- AlAs3GaIn (space group C222_1, no. 20): AM05 directional harmonic mean hole mass ⟨1/m_h*⟩⁻¹ 0.097 m0, excess enthalpy over a mechanical mixture of I-4m2 InGa2As3 and I-4m2 InAl2As3 2.208 meV atom⁻¹
- (010) InSe surface (space group Pnnm, no. 58), film thickness 5.5 Å: DFT (PBEsol) surface energy 0.43 J/m2
- SnGeSSe (space group Pmc21), (110) surface, 14.6 Å film: PET-OMat-S (machine-learned potential) surface energy 0.20 J/m2
- Ag3CuO2 (space group R-3m, no. 166): DFT (PBEsol) formation energy -0.18 eV/atom
- Ta3Nb3V2N8 (space group P3m1), B substituting for N (site 7 of 8), 4.17% B: DFT (PBEsol) N(E) within ~0.4 eV of E_F 0.225 states/eV per atom
- P2Se3 (space group P2_1/c, no. 14), ultrathin sheet, 2 ML: PBE+D3(BJ) average nearest-neighbor distance 2.305 angstrom, out-of-plane distance between the outermost atoms 7.853 angstrom, average interlayer distance d 4.879 angstrom
- HfO4W (space group P4/mmm, no. 123), Nb-for-Hf substitution (Nb_Hf), sublattice concentration 1/4: r2SCAN meta-GGA N(E) within ~0.4 eV of E_F 0.759 states/eV per atom
- ordered MoS1.25Se0.75 (space group P3m1, no. 156), As-for-Se substitution (As_Se) (site 2 of 3), sublattice concentration 1/9: PBE+D3(BJ) unit-cell edge length a 3.195 angstrom, cell parameter along the c axis 24.50 angstrom, average bond length at the dopant site (3 nearest neighbors) 2.533 angstrom, relative change in mean atomic volume -0.648 %
- Ge3N4 (space group I-43d, no. 220), neutral N vacancy (V_N), germanium-rich, 28 atoms/cell: MACE-MPA-0+D3(BJ) (machine-learned potential) formation energy 1.69 eV
- cubic SrTiO3 (space group Pm-3m), neutral Ti-on-Sr antisite, 40-atom cell: DFT-LDA (remark: doubtful: the moment doesn't fit the electron count, so bands are partly filled on this k-mesh) total spin magnetic moment of the cell 1.636 μB, largest on-site spin moment 1.300 μB
- 1T-Se2Ti, ultrathin sheet, 3 ML: PBE+D2 work function 5.37 eV
- Al3CoNiPt (space group P4mm, no. 99): DFT (PBE) N(E) within ~0.2 eV of E_F 0.499 states/eV per atom